r2SCAN gives CaZnO2 [Pnma] an electron effective mass for density of states calculations of 0.37 m_0, a N_c at 300 K of 5.6e+18 cm⁻³, an energy separation to the next conduction band of 1.17 eV, an effective mass of holes of 1.6 m_0, a m_dh* of 4.6 m_0 and a N_v at 300 K of 2.5e+20 cm⁻³.
r2SCAN gives SnGeMoO6 [P4_2nm, tetragonal] an electron effective mass for density of states calculations of 6.1 m_0, a N_c at 300 K of 3.8e+20 cm⁻³, an energy difference from the first conduction band to the next with the same spin of 0.00 eV, an effective mass of holes of 7.4 m_0, a m_dh* of 9.5 m_0 and a N_v at 300 K of 7.3e+20 cm⁻³.
r2SCAN predicts that Pu2AgKS4 [Cmcm, orthorhombic] has an electron effective mass for density of states calculations of 6.3 m_0, a N_c at 300 K of 4e+20 cm⁻³, an energy difference from the first conduction band to the next with the same spin of 0.00 eV, an effective mass of holes of 3.2 m_0, a m_dh* of 2.9 m_0 and a N_v at 300 K of 1.2e+20 cm⁻³.
r2SCAN gives Zn4Se3S [P-43m, cubic] an electron effective mass for density of states calculations of 0.15 m_0, a N_c at 300 K of 1.4e+18 cm⁻³, an energy separation to the next conduction band of 1.20 eV, an effective mass of holes of 0.69 m_0, a m_dh* of 2.0 m_0 and a N_v at 300 K of 7.3e+19 cm⁻³.
r2SCAN+rVV10 gives C4H11NO3S [P21/c] an electron effective mass for density of states calculations of 1.9 m_0, a N_c at 300 K of 6.6e+19 cm⁻³, an energy separation to the next conduction band of 0.00 eV, an effective mass of holes of 9.6 m_0, a m_dh* of 14 m_0 and a N_v at 300 K of 1.3e+21 cm⁻³.
r2SCAN+U gives CeNiB2O6 [R-3, rhombohedral] an electron effective mass for density of states calculations of 48 m_0, a N_c at 300 K of 8.4e+21 cm⁻³, an energy difference from the first conduction band to the next with the same spin of 0.01 eV, an effective mass of holes of 5.3 m_0, a m_dh* of 7.0 m_0 and a N_v at 300 K of 4.6e+20 cm⁻³.
r2SCAN predicts that K2Cd3O4 [C2/c] has an electron effective mass for density of states calculations of 0.32 m_0, a N_c at 300 K of 4.5e+18 cm⁻³, an energy separation to the next conduction band of 2.89 eV, an effective mass of holes of 3.4 m_0, a m_dh* of 4.5 m_0 and a N_v at 300 K of 2.4e+20 cm⁻³.
r2SCAN+rVV10 predicts that CsAcTiS4 [P21/m] has an electron effective mass for density of states calculations of 4.2 m_0, a N_c at 300 K of 2.2e+20 cm⁻³, an energy separation to the next conduction band of 0.12 eV, an effective mass of holes of 1.5 m_0, a m_dh* of 3.2 m_0 and a N_v at 300 K of 1.5e+20 cm⁻³.